Simulation summary

Q: What does HSE06 on r²SCAN+rVV10 geometries give for the AcBbA BcCaB structure of bilayer α-In₂Se₃ with octahedral sides out and tetrahedral sides in (out-of-plane pressure of 0.5 GPa, stacking labeled bottom to top, anions in uppercase) (remark: not checked against measurements; a layer's own planes slip at some shifts, so it may keep its form only by symmetry)?
A: The VBM with respect to the top-side vacuum level (at 0.30 of the way from Γ to M) is -6.964 eV, the VBM weight on layer 1 from the bottom is 46 %, the VBM weight on layer 2 from the bottom is 55 %, the Γ-point CB edge position vs. top vacuum level is -5.681 eV, the fraction of the CBM state localized on layer 1 from the bottom is 48 % and the fraction of the CBM state localized on layer 2 from the bottom is 52 %.

Q: What does rev-vdW-DF2 with spin-orbit coupling give for an antiparallel bilayer of GaS on H-MoTe2 in AbA CbbC stacking (sites lettered from the bottom, anions in capitals, strained to a common lattice) (remark: not checked against measurements)?
A: The E_v(K) vs. top-surface vacuum level is -5.000 eV, the VBM weight on layer 1 from the bottom is 100 %, the VBM weight on layer 2 from the bottom is 0.00 %, the conduction band edge at K with respect to the vacuum level above the slab is -4.086 eV, the fraction of the CBM state localized on layer 1 from the bottom is 100 % and the fraction of the CBM state localized on layer 2 from the bottom is 0.00 %.